Computed values

- NbTa₁₁Se₄₈I₄ (space group No. 3): PET-OMat-S (machine-learned potential) (remark: doubtful: the cells may differ in a second way, such as a distortion that only some of them made, so their differences needn't come from the stated change) enthalpy of mixing ΔH_mix from the P4/mnc end members Nb₃Se₁₂I and Ta₃Se₁₂I -0.753 meV per atom